Computed values

* HfZr₂O₆ in Cm, monoclinic: DFT (r2SCAN) mean distance from the Zr site to its 6 nearest neighbours 2.106 Å
* Zn₂ZrO₄ in C2/m, monoclinic: DFT (r2SCAN) mean distance from the Zr site to its 6 nearest neighbours 2.113 Å
* ZrSn₂Se₆ in C2/m, monoclinic: r2SCAN+D3(BJ) mean distance from the Zr site to its 6 nearest neighbours 2.707 Å
* K₂Li₂ZrSe₄ in C2/m, monoclinic: hybrid DFT (HSE06) mean distance from the Zr site to its 6 nearest neighbours 2.732 Å